DFT results

Crystal & Space group & Functional & Volume [Å³/atom] \\
\hline
orthorhombic LuF3 & Pnma & r²SCAN & 11.6 \\